Calculated properties

At the PBE with spin-orbit coupling in second variation level, NaOsO3 (R-3) shows a MAE per unit volume K (PBE) of 58.63 MJ/m³, a PBE magnetic anisotropy energy (MAE) per magnetic atom of 22.527 meV and a m_orb of the most magnetic atom (PBE) of -0.113 Bohr magnetons.